rMS-RPBEl run on tetragonal Ag3 Au1 Ge1 Sb3 (P4/mmm, #123) (remark: doubtful: it includes the strain energy of another functional's geometry) finished: alloy formation enthalpy from the Pm-3m parent compounds Au4GeSb3 and Ag4GeSb3 = 3.918 meV atom⁻¹
PET-OMat-S (machine-learned potential) run on Ag2Au2GeSb3 (P4/mmm) (remark: doubtful: the cell and its end members may not have kept one structure) finished: alloy formation enthalpy from the Pm-3m parent compounds Au4GeSb3 and Ag4GeSb3 = 8.173 meV atom⁻¹